Computed values

Mn2Co2B (Ibam) | r²SCAN | crystallographic density Dx: 7.43 g cm⁻³ | crystal binding energy relative to isolated atoms: 4.46 eV per atom | density of states at the Fermi level: 0.563 per eV per atom
Ra11Sb4Se5 (C2/m) | r²SCAN | crystallographic density Dx: 6.06 g cm⁻³ | crystal binding energy relative to isolated atoms: 3.60 eV per atom
NH4ReO4 (I4_1/a) | PBE | crystallographic density Dx: 3.58 g cm⁻³ | ΔE vs. competing phases: -62 meV per atom | crystal binding energy relative to isolated atoms: 4.61 eV per atom; vs measured: density 3.97 g/cm³
Sc5Re2C7 (Cmmm) | r²SCAN | crystallographic density Dx: 6.63 g cm⁻³ | ΔE vs. competing phases: -82 meV per atom | crystal binding energy relative to isolated atoms: 6.93 eV per atom | density of states at the Fermi level: 0.18 per eV per atom
NbVSi (Pnma) | r²SCAN | crystallographic density Dx: 6.50 g cm⁻³ | ΔE vs. competing phases: -66 meV per atom | crystal binding energy relative to isolated atoms: 5.97 eV per atom | density of states at the Fermi level: 0.38 per eV per atom
AlTaP2N6 (C2/c) | r²SCAN | crystallographic density Dx: 6.02 g cm⁻³ | ΔE vs. competing phases: 34 meV per atom | crystal binding energy relative to isolated atoms: 5.60 eV per atom
HgF (I4/mmm) | r²SCAN | crystallographic density Dx: 9.87 g cm⁻³ | crystal binding energy relative to isolated atoms: 2.03 eV per atom; vs measured: density 8.73 g/cm³ (288 K)
Mg6CdPb3 (P-3m1) | r²SCAN | crystallographic density Dx: 5.68 g cm⁻³ | ΔE vs. competing phases: 78 meV per atom | crystal binding energy relative to isolated atoms: 2.06 eV per atom | density of states at the Fermi level: 0.21 per eV per atom
Pd5In4 (I4/mmm) | r²SCAN | crystallographic density Dx: 10.66 g cm⁻³ | ΔE vs. competing phases: 31 meV per atom | crystal binding energy relative to isolated atoms: 3.90 eV per atom | density of states at the Fermi level: 0.36 per eV per atom
AcTe (Fm-3m) | r2SCAN+rVV10 | crystallographic density Dx: 7.92 g cm⁻³ | ΔE vs. competing phases: -105 meV per atom | crystal binding energy relative to isolated atoms: 4.91 eV per atom | density of states at the Fermi level: 0.62 per eV per atom
CsPbI2Br perovskite (P4/mmm) | r2SCAN+rVV10 | crystallographic density Dx: 4.83 g cm⁻³ | ΔE vs. competing phases: 54 meV per atom | crystal binding energy relative to isolated atoms: 2.89 eV per atom
In2Mo3O12 (R3) | r²SCAN | crystallographic density Dx: 3.39 g cm⁻³ | crystal binding energy relative to isolated atoms: 5.27 eV per atom